Computed values

| Formula | Space group | Case | Theory | Remark | Result |
|---|---|---|---|---|---|
| D022 MoNi3 | I4/mmm | - | r²SCAN | - | Debye temperature from elastic constants 478.8 K |
| YHOSe | P21/m, No. 11 | ε_biax = -3% in the (001) plane | HSE06 | - | calculated minimum direct band gap 3.530 eV; energy difference ΔE with respect to the unstrained lattice 13.22 meV atom⁻¹; direction-averaged in-plane stress σip (positive for tension) -4.293 GPa |
| Ag2ZnSiTe4 | I-4, No. 82 | - | r²SCAN | - | atomic volume 29.9 Å^3/atom |
| GaAl3As3Sb | P3m1, No. 156 | +2.4% biaxial strain parallel to (0001), zero out-of-plane strain | HSE06 | without LO-TO splitting | maximum zone-center phonon frequency (no LO-TO splitting) 363 cm^-1 |
| WCo4Al3 intermetallic | I4/mmm, No. 139 | - | HSE06 | - | formation energy from the elements -0.38 eV atom⁻¹ |
| GePb2Si2C4Sn | P1, No. 1 | uniaxial strain ∥ [001]: -1% | HSE06 | - | lowest zone-center optical phonon frequency (negative if imaginary) 91.96 cm^-1 |
| K3Sc2AlSb3H3 | R3, No. 146 | - | PET-MAD-S 1.6+D3(BJ) (machine-learned potential) | - | K0 21 GPa |
| MoPtNi2 intermetallic | I-4m2, No. 119 | - | BEEF-vdW | - | atomic volume 13.3 Å^3/atom |